Computed values

formula  symmetry  system  theory  remark  result
the gas-phase dissociative ionization e⁻ + SiMe2(nBu) → SiMe(nBu)⁺ + CH3 + 2 e⁻  -  -  B2GP-PLYP-D3(BJ)//ωB97X-D3(BJ)  not checked against measurements  thermochemical threshold at 0 K 9.75 eV
fluorinated (110)-oriented rutile SnO2 with a surface fluorine concentration of 9.3 atoms nm⁻²  -  ligand transfer F* + BCl3 → Cl* + BFCl2, which hands Cl to a top Sn atom (originally bonded to 5 O and 1 F), surface area of 1.29 nm² per cell  RPBE//r2SCAN+rVV10  r2SCAN+rVV10 missed its lab check on barriers; its electronic state is in doubt; sensitive to the slab's thickness  activation barrier relative to the adsorbed state 0.98 eV; energy of the TS referenced to the separated reactants 1.22 eV; E_TS − E_products(ads) 1.70 eV; effective barrier including desorption, defined as the largest rise from any state to a later state 1.22 eV
am-InGaZnO4  -  Ga atom (bonded to 5 O and 1 H; to 5 O without the defect; 1.95 Å from the defect) at an O vacancy holding one H (charge -1; as H on metal; the missing O was bonded to 2 Ga and 2 Zn; nearest metals Zn at 2.0 Å, Ga at 2.0 Å, Zn at 2.0 Å, Ga at 2.4 Å and Zn at 3.3 Å)  r2SCAN  such values missed their lab check; a learned potential made the glass; metals trap two of the electrons, and in HSE06 such forms are almost never as stable as charge +1  nuclear quadrupole coupling constant C_Q of ⁷¹Ga -18.5 MHz; quadrupole asymmetry parameter η 0.69
C6H6 adsorbed on Mo(110) precovered with 8.0 O per nm²  -  1.12 nm² cell  rev-vdW-DF2  this method missed its lab check on clean surfaces; the layer rearranges into a higher form than its reference, and a lower one may exist  binding energy to the surface (negative if bound) -1.78 eV; ΔΔE_ads vs. clean surface (positive = weaker binding) 0.74 eV
the reaction NH* + O* → OH* + N* on Ir(211)  -  -  r2SCAN+rVV10//rev-vdW-DF2  the same calculation in rev-vdW-DF2 missed its lab check  activation barrier with respect to the separately adsorbed reactants 1.02 eV
V_O–N complex near the a-Al2O3/a-InGaZnO4 interface  -  d_int = 1.2 Å (in a-Al2O3, from interface #1)  TASK  one site in one model; the glass itself may hold the carrier; includes a wider rearrangement of the stack; the same calculation in HSE06 missed its lab check  thermodynamic transition level ε(+2/0) relative to the valence band maximum of amorphous InGaZnO4 0.95 eV
unsupported 6-cation-layer (100) slab cleaved from ferroelectric o-Hf0.5Zr0.5O2 (Pca21)  -  polar axis c, Hf and Zr in alternate planes, 1×2 cell, bare, doped with 2 Y for Hf and 1 O vacancy per 51 Å² cell, dopants in the second cation layer at the face with the lower vacuum level before doping  LDA on r2SCAN+rVV10 geometries  not checked against measurements; the doped film is only metastable  energy of solution of cubic bixbyite Y2O3 with formation of monoclinic HfO2 0.349 eV per Y; change with doping in E_vac(high) − E_vac(low), with high and low denoting the faces as ranked before doping 0.36 eV
alpha-quartz silicon(IV) oxide  -  vacancy–S complex (V_O–S_O), total spin moment of 1 μB in the -1 charge state and 0 μB in the -2 charge state, with a metastable structure in the -1 charge state  HSE06  the same atoms are lower as another defect; it has rearranged away from the named sites; such energies were too low in their lab check  vertical excitation energy from the defect level to the CBM, initial charge state -2 3.90 eV; E_em for hole capture at q = -2 (vertical, if radiative) 3.92 eV
the gas-phase dissociation MoEtCl⁺ → MoCl⁺ + C2H5  -  -  ωB97M-V//ωB97X-D3(BJ)  not checked against measurements  0 K dissociation energy 2.84 eV
bromine-modified amorphous HfO2 in which 6.7 out of 6.7 OH per nm² have been substituted by Br  -  surface area of 1.20 nm² per cell  rev-vdW-DF2//r2SCAN+rVV10  a rebuilt layer, which a real surface needn't reach; one patch of a glass that a learned potential made  vacuum level shift relative to the unmodified surface, referenced to the electrostatic potential deep in the slab 1.97 eV
β-gallium sesquioxide  -  O–O complex (O_i–O_i), most stable configuration of each charge state  r2SCAN  not checked against measurements  relaxation volume ΔV_rel of the -2 charge state, Fermi energy at the valence band edge 15.3 Å3; defect relaxation volume in charge state -2 at E_F = E_CBM 0.8 Å3; slope of defect formation energy vs. (001) biaxial tensile strain, charge state -2, Fermi level at VBM -169 meV/%; strain coefficient of the formation energy for uniaxial stress along [100], tension positive, charge state q = -2, E_F = VBM -5 meV/%
amorphous Si3N4 surface with 4.3 NH2 nm⁻² and 4.3 NH nm⁻²  -  reaction [C5H7O2]* + Mo(MeCp)(CO)2(NO) → [C5H7O2]Mo(MeCp)(CO)(NO)* + CO (Mo(MeCp)(CO)2(NO) = dicarbonyl(methylcyclopentadienyl)(nitrosyl)molybdenum) at a full inhibitor layer of acetylacetone (enol) (bound by Hacac + NH2* → C5H7O2* + NH3; 3.4 per nm²), less one molecule per cell,, A = 1.16 nm² per cell  ωB97M-V//r2SCAN+rVV10  not checked against measurements; its edge-sharing tetrahedra may be unusually reactive; one patch of a glass that a learned potential made; the slab has a lower form  ΔE_rxn (separated reactants → adsorbed products) -0.03 eV; ΔE_r for non-interacting reactants going to non-interacting products 0.27 eV
amorphous In-Ga-Zn oxide (In:Ga:Zn = 1:1:2)  -  O atom (neighbours Ga at 1.86 Å (which has 4 O), Zn at 1.99 Å (4 O), In at 2.17 Å (4 O), Zn at 2.21 Å (5 O); 3.74 Å from the defect) at an O vacancy (charge 0; the missing O was bonded to 2 In and 2 Zn; nearest metals Zn at 1.7 Å, In at 1.8 Å, In at 2.5 Å, Zn at 2.6 Å and Zn at 3.5 Å)  r2SCAN with a full core hole  such values missed their lab check; a learned potential made the glass  defect-induced shift of the same atom's O K-edge onset 0.40 eV; O K-edge XAS centroid shift vs. the same atom in the defect-free structure -0.04 eV
clean (110) facet of W  -  reaction HfCl4 → HfCl3* + Cl* at a full inhibitor layer of butyl(dimethylamino)dimethylsilane (bound by SiMe2(nBu)(NMe2) → SiC8H20N* + ½ H2; 2.0 per nm²), less one molecule per cell,, A = 1.48 nm², P = 10 Pa  transition-state theory on optB88-vdW//r2SCAN+rVV10  not checked against measurements; from a constrained structure, not a true saddle; the rate leaves out the wait in a deeper state, so may be far too fast; the top may be a constrained point on the way into the layer; with estimated vibrations  common logarithm of the net per-site reaction rate in s⁻¹ at 150 °C, competition from other reactions ignored 4.1; common logarithm of the net per-site reaction rate in s⁻¹ at 250 °C, competition from other reactions ignored 3.7; common logarithm of the net per-site reaction rate in s⁻¹ at 350 °C, competition from other reactions ignored 3.0
amorphous oxide with a metal composition of In:Ga:Zn = 3:2:1  -  O atom (of a hydroxyl; neighbours Ga at 2.02 Å (which has 5 O), Zn at 2.19 Å (5 O), In at 2.34 Å (4 O); H at 0.973 Å; 0.97 Å from the defect) at interstitial H (charge -1; as a hydroxyl; nearest metals Zn at 2.6 Å, Ga at 2.6 Å, In at 2.8 Å, Ga at 2.9 Å and Zn at 3.3 Å)  r2SCAN ΔSCF  a learned potential made the glass; metals trap two of the electrons, and in HSE06 such forms are almost never as stable as charge +1; includes a lasting rearrangement of the glass; without the cell's charged background, about 0.2 eV higher per unit of positive charge  XPS chemical shift ΔE_b of the O 1s level relative to its mean in the defect-free film 1.04 eV
gaseous As(CF3)  -  name: (trifluoromethyl)arsenic  ωB97X-D3(BJ)  -  net Hirshfeld charge on the As atom 0.15 e; sum of Hirshfeld atomic charges over the CF3 group -0.15 e; Hirshfeld spin on As 1.86; Hirshfeld spin density on the CF3 group 0.14
aqueous conversion of [Cr(H2O)6]²⁺ (octahedral, quintet) to [Cr(H2O)4]²⁺ (square planar, quintet)  -  water gained or lost referenced to the liquid  PBE0-D3(BJ)/SMD//B3LYP-D4 with no outer waters  not checked against measurements  ΔG° at 25 °C 12.7 kJ/mol
Ti substituting for Al at the (112)[1-10] symmetric tilt grain boundary in θ-CuAl2  -  segregant areal density 1.21 nm^-2  PBEsol + Landauer transport  the same calculation in r2SCAN missed its lab check on pure metals' clean boundaries; may include another fault beside the boundary; a lower structure may exist; may not be converged  additional specific resistance due to the solute 0.228 fΩ m²; area-normalized resistance 0.744 fΩ m²; mean electron reflection probability 43.3 %; areal Landauer conductance 0.5827 ×10¹⁵ S/m²
the aqueous oxidation of the Si-Si bond of Si(SiH3)F2-SiH3 (a cluster model of silicon) by Cl2  -  3 further explicit waters, etchant at 1 mol/L, multistep oxidation  ωB97M-V/SMD//B3LYP-D4  this method missed its lab check  overall free-energy barrier ΔG‡ (25 °C, largest climb from the reactants or any earlier minimum) 64.7 kJ/mol; common logarithm of the transition-state theory (TST) rate per bond per second in 1 molar etchant at 25 °C 1.5; log10 k_Eyring (second order, per bond, k in L mol⁻¹ s⁻¹, dilute limit, 25 °C) 1.5
otherwise bare Si(001)-(2×1)  -  reaction Ga(C2H5)2* → GaC2H5* + H* + C2H4(g) (β-hydride elimination; the group's β H atom goes to a surface Si atom that is three or more bonds from its site) at the two atoms of one dimer (Si-Ga(C2H5)2 and Si-H), A = 2.36 nm² per surface cell  r2SCAN+rVV10  not checked against measurements; the surface rearranged as it relaxed  energy barrier measured from the start of the path 0.42 eV; barrier for the back reaction of the adsorbed products 0.77 eV
amorphous oxide with a metal composition of In:Ga:Zn = 2:1:1  -  In atom (neighbours O at 2.05, 2.12, 2.19 and 2.24 Å; H at 1.89 and 1.94 Å; nearest metal Zn at 2.96 Å; 1.83 Å from the defect) at an O vacancy holding two H (charge +1; as two H on metals; the missing O was bonded to 1 In, 1 Ga and 2 Zn; nearest metals In at 1.8 Å, Zn at 2.2 Å, Zn at 2.2 Å, Ga at 2.3 Å and Zn at 3.5 Å)  HSE06 on r2SCAN geometries  a learned potential made the glass; the structure isn't a minimum in HSE06; this method's Ga and In couplings were 30 to 70% too small in two measured radicals; the isotropic part lacks core polarization; this form is never the stable one in HSE06  isotropic part of the ¹¹⁵In hyperfine tensor -511 MHz; smallest-magnitude principal value of the ¹¹⁵In hyperfine tensor -485 MHz; middle eigenvalue of the In-115 hyperfine matrix (ordered by magnitude) -522 MHz; largest-magnitude eigenvalue of the In-115 hyperfine matrix -527 MHz
amorphous Al2O3 with 7.2 OH/nm²  -  reaction OH* + benzotriazole → C6H4N3* + H2O, A = 1.11 nm², P = 10 Pa  transition-state theory on r2SCAN+rVV10  this method missed its lab check on sticking probabilities; a higher saddle may lie on the way; includes a surface proton's move; one patch of a glass that a learned potential made; other bonds change too; the slab has a lower form  common logarithm of the net per-site reaction rate in s⁻¹ at 150 °C, competition from other reactions ignored 2.0; common logarithm of the net per-site reaction rate in s⁻¹ at 250 °C, competition from other reactions ignored 4.1; common logarithm of the net per-site reaction rate in s⁻¹ at 350 °C, competition from other reactions ignored 4.0; common logarithm of the net per-site reaction rate in s⁻¹ at 450 °C, competition from other reactions ignored 3.8
reaction of adsorbed HCl with adsorbed O to give adsorbed OH and adsorbed Cl on the (110) surface of NiAl terminated by both Al and Ni  -  -  harmonic transition-state theory on rev-vdW-DF2  this method missed its lab check on barriers  log10 of the reverse reaction rate per site in s⁻¹ at unit coverages and 300 °C 7.2
LaAlO3 in its perovskite form  -  epitaxial (110) film, +2% in-plane biaxial strain, C2/c symmetry, axes a_pc ≤ b_pc  r2SCAN+rVV10  this method missed its lab check; r2SCAN+rVV10 missed a lab check of how strain shifts anatase's soft mode  a-axis soft-mode frequency 161 cm-1; frequency of the soft mode polarized along b 159 cm-1; soft-mode frequency along the c axis 159 cm-1; relative contribution of the soft mode to the lattice dielectric constant along a 0.43; Δε_soft/ε_ion along b 0.11; soft-mode dielectric strength normalised to the sum over all polar phonons (E ∥ c) 0.66
HfO2 (polar orthorhombic, No. 29) doped with La and W on 12.5% and 6.25% of the cation sites respectively  -  stress-free, single Hf26La4W2O64 special quasirandom structure, collective polarization reversal through the Pbcm intermediate with oxygen crossing the cation planes  LDA  the same calculation in r2SCAN+rVV10 missed its lab check; real films switch at far lower fields  intrinsic switching field from the maximum slope of the energy path, forward 18.4 MV/cm; intrinsic coercive field for backward switching, from the steepest slope of the energy path 19.9 MV/cm
Ru9Zn7Sb8  Fm-3m  r2SCAN structure  PBEsol  -  ρλ at constant λ 37.1 ×10⁻¹⁶ Ω m²
monoclinic BiSbTe3  #10  Zr substitutional on Bi, ordered alloy  r2SCAN+rVV10  -  zirconium Bader net charge at a total defect charge of +1 1.79 e
sinoite (disilicon dinitride oxide)  -  H–vacancy complex (H_i–V_N), charge -2, C1 symmetry, local vibrational mode: the only one, mainly a stretch of Si-H  r2SCAN  -  ω_harm 1794 cm-1; ω_harm (defect H → D) 1286 cm-1
ZrAl  Cmcm  0.2 at.% excess Zr  RPBE + dilute-defect thermodynamics  the same calculation in r2SCAN missed its lab check on diffusion in compounds; a lower path may exist  effective activation energy for diffusion via Al vacancies along the b axis at 300 °C (formation + migration) 5.87 eV; Q_eff ∥ b (300 °C, Al antisite-vacancy pair, formation + migration) 7.29 eV; Q_eff ∥ b (300 °C, Zr antisite-vacancy pair, formation + migration) 3.17 eV; effective activation energy for divacancy-mediated diffusion along the b axis at 300 °C (formation + migration) 6.02 eV
the reaction RuCp(CO)* → Ru(Cp)* + CO* on Ru(10-15)  -  -  r2SCAN+rVV10//rev-vdW-DF2  the same calculation in rev-vdW-DF2 missed its lab check  forward activation barrier from the adsorbed reactant 0.28 eV
TiCl4 on TiN(111) with θ(O) = 1 ML in the next N lattice positions and θ(H) = 1/3 ML on top of the O  -  molecular adsorbate, areal density 1.08 nm⁻²  vdW-DF2  an idealized termination  closest bonding distance of adsorbate Ti to surface O 1.97 Å
nitrogen substituting for oxygen in amorphous indium gallium zinc oxide (In:Ga:Zn = 3:1:1)  -  O site, first coordination shell in the undefected structure: 3 In at 2.09, 2.12, 2.15 Å  HSE06  a learned potential made the glass; not checked against measurements, and a related check on crystals missed; a single hole may be bound too weakly; one site in one model  trap depth E_c − E_t (+/0) 0.73 eV; trap depth E_c − E_t (0/−) 0.06 eV; trap level E_t − E_v (+/0) 1.59 eV; trap level E_t − E_v (0/−) 2.27 eV